| Compound | Space group | System | Method | Remark | Result |
|---|---|---|---|---|---|
| SnGeSeTe | R3m, rhombohedral | - | r2SCAN meta-GGA | - | mean atomic volume 28.2 A^3/atom |
| Au₂PdHf (001) surface | Pmmn, orthorhombic | 15.0 Å slab | DFT-LDA | doubtful: it includes the strain energy of another functional's geometry | surface energy σ 1.83 J m-2 |
| BaMgAuAg | R3m | - | r2SCAN meta-GGA | - | E_form -0.48 eV per atom |
| AuPd₈Ca₃ | Cm, monoclinic | neutral Pd vacancy defect (v_{Pd}) (site 1 of 4), 36-atom cell, chemical potentials of the pure elements | rev-vdW-DF2 | doubtful: it includes the strain energy of another functional's geometry | formation energy E_f 1.30 eV |
| Zn₂Pt₃Ti₂ | R3̄m, rhombohedral | - | DFT-LDA | - | mean density of states in a window of roughly ±0.2 eV centred on EF 0.590 states/eV per atom |
| delafossite CuAlO2 | R-3m | In substituting for Cu, 1 in 7 | r2SCAN meta-GGA | - | substitutional energy 0.93 eV |
| Sn₃Be₄Li₈Ge | P4̄3m, cubic | - | HSEsol | - | electron effective mass m* 0.31 m₀ |
| NiAg₂Sr₂O₂Se₂ | I4/mmm, tetragonal | - | CHGNet 0.3.0 (machine-learned potential) | without LO-TO splitting | highest Γ-point phonon frequency 491 cm^-1 |
| PdIrCa₆Sr₂ | Fm3̄m, cubic | neutral N interstitial (Nᵢ), cell size N_atoms = 40 | DFT (PBEsol) | - | mean density of states in a window of roughly ±0.4 eV centred on EF 0.696 states/eV per atom |
| MoCs₂OF₅ | I4mm, tetragonal | - | SevenNet-l3i5+D3(BJ) (machine-learned potential) | - | incompressibility 14 GPa |
| CuPd₃Ba₈ | R3̄m, rhombohedral | neutral Pd self-interstitial (Pdᵢ), 24-atom cell, chemical potentials of the pure elements | r2SCAN+D3(BJ)-ATM+SOC | doubtful: it includes the strain energy of another functional's geometry | formation energy E_f -0.98 eV |
| AlCo₂Ge | P4/mmm, tetragonal | Si on the Ge site (Si_{Ge}), 1-in-8 replacement | r2SCAN+rVV10 | doubtful: it includes the strain energy of another functional's geometry | substitutional energy -0.90 eV |